Crystal & Symmetry & System & Theory & Remark & Result \\
\hline
reaction Al(CH3CH(CH2)CH3)2(Cp)* → Al(CH3CH(CH2)CH3)2* + (Cp)* on Al/Cu-terminated θ-CuAl2(101) & - & - & harmonic transition-state theory on optB88-vdW//rev-vdW-DF2 & the same calculation in rev-vdW-DF2 missed its lab check on barriers; only an estimate, as no saddle converged & log10 k_fwd (s⁻¹) at 200 °C 8.8; log10 k_fwd (s⁻¹) at 300 °C 9.6; log10 k_fwd (s⁻¹) at 400 °C 10.1; 300 °C reverse rate constant per site at unit coverages, log10(k/s⁻¹) 7.1; log10 of the probability of reaction per surface impingement from the gas at 300 °C 0.0 \\
the gas-phase addition MoO2(acac)2 + CH3OH → MoO(CH3O)(acac)2(OH) & - & acac: acetylacetonate & ωB97M-V//ωB97X-D3(BJ) (ωB97X-V for some structures) & not checked against measurements & enthalpy change of the reaction at 298 K 14.4 kJ mol⁻¹; Gibbs free energy of reaction at 100 °C and 1 bar 75.5 kJ mol⁻¹; Gibbs free energy of reaction at 200 °C and 1 bar 92.5 kJ mol⁻¹; Gibbs free energy of reaction at 300 °C and 1 bar 109.3 kJ mol⁻¹; Gibbs free energy of reaction at 400 °C and 1 bar 126.1 kJ mol⁻¹ \\
amorphous multicomponent oxide with In, Ga and Zn cations in a mole ratio of 2:1:3 & - & In atom (bonded to 6 O; 3.51 Å from the defect) at an O vacancy (charge 0; the missing O was bonded to 2 In and 2 Zn; nearest metals Zn at 1.4 Å, In at 1.8 Å, Zn at 1.9 Å, In at 2.5 Å and In at 3.5 Å) & LAK on r²SCAN geometries & such values missed their lab check, which had only other elements; a learned potential made the glass; the sign means little, as η is near 1 & ¹¹⁵In quadrupolar coupling constant C_Q -79 MHz \\
freestanding 1T-PtSe2 monolayer with one Cr adatom & - & - & rev-vdW-DF2 & the same atoms are lower as another defect; not checked against measurements & binding energy of the free neutral atom to the sheet (positive if bound) 2.04 eV \\
alpha-GaN & - & complex of a N monovacancy and Mn replacing Ga, net spin moment: 3 μB for charge +2, 4 μB for charge +1 & HISS & this method missed its lab check & (2+/+) defect level above the top of the valence band 0.72 eV; (2+/+) defect level below the bottom of the conduction band 3.34 eV \\
short-circuited metal-insulator-metal stack (metal: Pt(111), insulator: wurtzite Al0.67Sc0.33N(0001)) & - & 8 cation planes thick, ordered alloy with zigzag chains of the rarer cation, fcc Pt strained to fit the film, abrupt single-domain model, polarized from bottom to top, with one added H atom in the top electrode, one per 55 Å², neutral cell, planes counted from the interface that the polarization points away from & r²SCAN+rVV10 & not checked against measurements & shift of the local bands in cation layer 7 caused by the defect, measured from the Fermi energy -0.13 eV; shift of the local bands in cation layer 8 caused by the defect, measured from the Fermi energy -0.08 eV \\
amorphous In-Ga-Zn oxide (In:Ga:Zn = 3:1:1) & - & In atom (with a share of the trapped electrons; neighbours O at 2.03, 2.10, 2.26 and 2.52 Å; nearest metal In at 2.85 Å; 1.89 Å from the defect) at an O vacancy (charge 0; the missing O was bonded to 4 In; nearest metals In at 1.8 Å, In at 1.9 Å, In at 2.3 Å, In at 2.8 Å and Zn at 3.8 Å) & r²SCAN & not checked against measurements; a learned potential made the glass; the structure isn't a minimum in HSE06; includes a lasting rearrangement of the glass; with the core hole its sign may differ & initial-state In 1s core-level binding energy shift relative to the In average in the defect-free film 0.32 eV; initial-state In 1s core-level shift (CLS) from the same atom's binding energy in the pristine structure 0.07 eV \\
the reaction AlCl3* → AlCl2* + Cl* on Al/Rh-terminated RhAl(110) precovered with 11.9 F per nm² & - & 1.01 nm² cell & rev-vdW-DF2 & this method missed its lab check on clean surfaces' barriers; the surface itself rearranges; counts from the reactant's rearranged layer; may include a further rebuilding of the surface; any barrier to entering the layer is left out & transition-state energy relative to the gas-phase reactant -1.62 eV \\
amorphous In-Ga mixed oxide with a molar In-to-Ga ratio of 2:1 & - & O atom (bonded to 3 In and 1 Ga; 2.77 Å from the defect) at an O vacancy holding one H (charge -1; as H on metal; the missing O was bonded to 1 In and 2 Ga; nearest metals Ga at 1.8 Å, Ga at 2.0 Å, In at 2.4 Å, Ga at 2.8 Å and In at 3.1 Å) & LAK on r²SCAN geometries & such values missed their lab check; a learned potential made the glass; it may ionize in a larger cell; metals trap two of the electrons, and in HSE06 such forms are almost never as stable as charge +1 & electric quadrupole coupling constant C_Q of the O-17 nucleus 2.54 MHz \\
isolated Hf adatom at the A-type step (square microfacet) of Ag(111) & - & - & GGA-PBEsol & the adatom is metastable, as it's lower once it enters or rearranges the surface & energy change on moving from the terrace to the foot of the step -1.090 eV \\
AlAs (F-43m) with Te on 3.12% of the As sites (6.8×10²⁰ cm⁻³) & - & periodic array of neutral dopants, at the undoped r2SCAN lattice, no spin-orbit coupling & LAK on r²SCAN geometries & the same calculation in HSE06 missed its lab check & rigid-band electron optical effective mass of the undoped host at equal carrier density 0.432 mₑ; rigid-band unscreened plasma energy of the pristine host at equal electron density 1.48 eV \\
beta-Ga2O3 & - & complex of S replacing O and N replacing O, charge +3, at a 3-fold site of O, C1 symmetry, local vibrational mode: the only one, shared by the defect's N and S & r²SCAN & its lab check passed, but had no case like this & harmonic wavenumber 909 cm⁻¹; ω_harm (80-site cell, 1 k-point) 896 cm⁻¹; harmonic vibrational wavenumber after ³²S → ³⁴S isotopic substitution at the S atom of the defect 902 cm⁻¹; localised-mode wavenumber in the harmonic approximation for ¹⁵N rather than ¹⁴N on the defect's N site 889 cm⁻¹ \\
IrCl(CO)3 + SiH3 → Ir(CO)3 + SiH3Cl (abstraction, gas phase) & - & - & transition-state theory with Eckart tunneling on r²SCAN-D4//ωB97X-D3(BJ) & not checked against measurements; in ωB97M-V at 300 °C it's limited by collisions, so only an upper bound; overstated, as the saddle lies below the reactants; strong spin-orbit coupling is left out & log₁₀ of the rate coefficient in cm³ molecule⁻¹ s⁻¹ at 100 °C in the high-pressure limit -9.4; log₁₀ of the rate coefficient in cm³ molecule⁻¹ s⁻¹ at 200 °C in the high-pressure limit -9.3; log₁₀ of the rate coefficient in cm³ molecule⁻¹ s⁻¹ at 300 °C in the high-pressure limit -9.3; log₁₀ of the rate coefficient in cm³ molecule⁻¹ s⁻¹ at 400 °C in the high-pressure limit -9.5 \\
amorphous In-Zn oxide (In:Zn = 5:1) & - & O atom (bonded to 3 In and 1 Zn at 2.10 to 2.18 Å), defect-free, quenched sample 7 & LAK on r²SCAN geometries & such values missed their lab check; a learned potential made the glass & electric quadrupole coupling constant C_Q of the O-17 nucleus -2.09 MHz \\
gaseous As(SH)2 & - & name: bis(sulfanyl)arsenic & binary-encounter-Bethe (BEB) theory on G0W0 levels//ωB97X-D3(BJ) & not checked against measurements & E(σ_max) for electron-impact ionization 57 eV \\
CH3CH2I(ads) → CH3CHI(ads) + H(ads) on the Pt(111) surface & - & - & r²SCAN+rVV10//rev-vdW-DF2 & the same calculation in rev-vdW-DF2 missed its lab check & reaction barrier measured from the adsorbed reactant 0.99 eV; transition-state energy relative to the gas-phase reactant -0.48 eV \\
amorphous SiO2 surface carrying 4.1 × 10¹⁴ OH/cm² & - & band of the Si-O stretch of OH bonded to Si (mixed with the motion of the slab's own bonds; Si-O stretch of O bonded to Mo and Si; the higher in wavenumber of 2 such; 4 modes per cell) at the reacting site after the step O-H* + O-MoOCl3* → (O)2MoOCl2* + HCl (earlier: MoOCl4 binds at O-H and loses Cl as HCl), computational cell 1.5 nm² in area & r²SCAN+rVV10 & not checked against measurements; one small patch, and a learned potential made the glass; the product may have lower forms & IR intensity per cell from the dynamic dipole normal to the surface 240 km/mol \\
the aqueous cleavage of the Si-N bond of SiCl(OH)2-NHSiH3 (a cluster model of nitride with leftover Cl) by F⁻ with NH4⁺ & - & 3 further explicit waters, etchant at 1 mol/L, its parts already together, associative path & LC-ωPBE-D3(BJ)/SMD//B3LYP-D4 & this method missed its lab check & Gibbs energy change ΔG for forming the prereaction complex from the separated reactants at 25 °C 8.3 kJ mol⁻¹; G_rel of the 1st TS (forming Si–F bond, 25 °C, zero at separated reactants) 34.2 kJ mol⁻¹; Gibbs energy change from the separated reactants to the first intermediate (adduct) at 25 °C -5.2 kJ mol⁻¹; G(TS2) − G(separated reactants) for H transfer at 25 °C 53.3 kJ mol⁻¹; relative Gibbs energy of the adduct INT2 (25 °C, separated reactants as zero) 18.5 kJ mol⁻¹; Gibbs free energy of TS3 (H transfer) relative to the separated reactants at 25 °C 23.1 kJ mol⁻¹ \\
a 5-atom Ta cluster on bare rutile TiO2(110) & - & lowest form found, unreacted with the surface & rev-vdW-DF2 & the same calculation in r2SCAN+rVV10 missed its lab check; rests on an intact structure that is metastable against reacting with the surface; depends on the slab's thickness & energy per atom above the bulk-metal reference 1.42 eV; E_b/n relative to isolated gas-phase atoms (positive = bound) 6.84 eV; ΔE of fission into supported clusters of size 3 and 2 2.26 eV \\
a shorted capacitor of polar (Pca21) ZrO2 (111) between Ru(0001) electrodes & - & 6 cation planes thick, hcp Ru strained to fit the film, abrupt single-domain model, polarization counted from cubic fluorite, with 1/2 O removed and 1/2 F added for each outermost cation at its top interface, polarized away from the top interface & PBEsol on r²SCAN+rVV10 geometries & not checked against measurements & out-of-plane electric field E_film (negative if opposed to the polarization P) 2.8 MV/cm \\
(110) face of In0.5Ga0.5As with no preadsorbed species & - & etch step NF3(g) → F (on 1 In) + NF2 (on 1 As) (NF3 breaking its N-F bond), simulation box with 1.46 nm² in-plane area & r²SCAN+rVV10 & the alloy is an ordered stand-in; charges from the smooth valence density & Σq_Bader (gas-derived atoms, TS) -0.16 e; sum of the Bader charges of the atoms from the gas phase (products adsorbed) -1.23 e \\
ferroelectric LiTaO3 & - & Zr replacing Ta & DD-RSH-CAM & - & off-center distance of the Zr dopant, charge state +3 0.17 Å \\
bare hexagonal La2O3(0001) surface & - & F atom (bonded to 3 La of the surface) of reacted F2 (split into 2 × F (on La)), surface coverage 0.83 nm⁻² & HSE06 ΔSCF on r²SCAN+rVV10 geometries & its lab check passed, but had no case like this; other products may be lower; a little less sure, as it converged slowly & binding energy E_b of the fluorine 1s level with respect to the vacuum level of the surface without adsorbates (calibrated to one measured line) 688.03 eV \\
GaMe3 adsorbed on AlN(0001), with OH on three in four of the top Al atoms and H2O on the rest & - & undissociated, 1.00 molecules/nm² & HSE06-D3//r²SCAN+rVV10 & not checked against measurements; the slab has an unscreened polarization field; the surface is metastable, as it has a lower form; a bond of the surface opens & adsorption energy, defined as E(adsorbate/surface) − E(surface) − E(free adsorbate) -0.88 eV \\
normal spinel MgAl2O4 & - & Ba replacing Al & DD-RSH-CAM & a lower state may be missing; a further charge may be stable; this method missed its lab check & highest stable charge q 2 e; minimum stable charge state -1 e \\
AlHI2(a) → AlHI(a) + I(a) on the Al-terminated (10-11) face of Ni2Al3 & - & - & harmonic transition-state theory on optB88-vdW//rev-vdW-DF2 & the same calculation in rev-vdW-DF2 missed its lab check on barriers & log10 k_fwd (s⁻¹) at 200 °C 8.9; log10 k_fwd (s⁻¹) at 300 °C 9.5; log10 k_fwd (s⁻¹) at 400 °C 9.9; 300 °C reverse rate constant per site at unit coverages, log10(k/s⁻¹) 8.7; log10 of the probability of reaction per surface impingement from the gas at 300 °C 0.0 \\
β-Si3N4 & P63/m & complex of antisite Si on the N sublattice and Mg replacing Si, N site with 3 Si ligands, mean bond length 1.73 Å, net spin moment 0 μB when the charge is +1 and 1 μB when it is 0 & HISS & - & offset ΔQ of the potential energy curve minima for charge states +1 and 0 2.21 amu^½ Å; largest shift in atomic position between the relaxed +1 and 0 charge states 0.27 Å \\
a-SnO2 & - & reaction Sn-O + H2O → Sn-OH + H-O of one molecule with one Sn-O bond, bond selected as typical, Sn–O distance 2.04 Å, first shell of 7 O for the attacked Sn and 3 Sn for the leaving O, Sn–O–Sn angles involving the bond 109°, 133° & transition-state theory on r²SCAN+rVV10 & not checked against measurements; a learned potential made the glass; other bonds change too; may be several orders of magnitude too high; the search is unsure in glasses with a metal; includes the molecule's move from another atom, where it may react more easily; rough, as the saddle's unstable mode wasn't resolved; no tunnelling or back reaction & log10 of the rate constant in s⁻¹ from the pre-reaction complex at 25 °C -15.1 \\
reaction Ru(dmbd)* → Ru(CH3C(CH)C(CH2)CH3)* + H* on Al/Ru-terminated RuAl(110) & - & dmbd: 2,3-dimethylbutadiene & harmonic transition-state theory on rev-vdW-DF2 & this method missed its lab check on barriers; the barrier may be too low, as DFT didn't follow the whole path & log10 k_fwd (s⁻¹) at 200 °C 6.4; log10 k_fwd (s⁻¹) at 300 °C 7.5; log10 k_fwd (s⁻¹) at 400 °C 8.2; 300 °C reverse rate constant per site at unit coverages, log10(k/s⁻¹) 6.0 \\
Zr in place of one Ti atom 3.8 Å below the Si/Ti-terminated Ti5Si3(0001) surface & - & - & rev-vdW-DF2 & - & vertical offset of Zr above the highest atoms of the clean substrate -3.80 Å; shift of Zr from its lattice site 0.05 Å; distance between Zr and the closest Ti atom 2.63 Å; distance between Zr and the closest Si atom 2.68 Å; Zr Bader charge 0.95 e; max. host atom displacement 0.12 Å \\
amorphous multicomponent oxide with In, Ga and Zn cations in a mole ratio of 2:3:1 & - & Zn atom (bonded to 3 O; to 4 O without the defect; 2.92 Å from the defect) at an O vacancy (charge 0; the missing O was bonded to 2 Ga and 1 Zn; nearest metals Ga at 0.9 Å, Ga at 2.0 Å, Zn at 2.2 Å, Zn at 2.9 Å and Ga at 3.2 Å) & HSE06 on r²SCAN geometries & such values missed their lab check; a learned potential made the glass; includes a lasting rearrangement of the glass & ⁶⁷Zn quadrupolar coupling constant C_Q 47.2 MHz \\
clean (110)-oriented AlSb surface & - & reaction PH3(g) → PH2* + H* (dissociative adsorption; PH2 goes to the Al atom and H to the Sb atom) at two bonded surface atoms (bare Al and bare Sb), slab model with a 1.61 nm² lateral cell & r²SCAN+rVV10 & not checked against measurements & adsorption energy before reaction (negative if bound) -0.99 eV; reaction energy from separated reactants to product -0.20 eV; reaction energy for the lowest-energy site found, from separated reactants to product -0.55 eV \\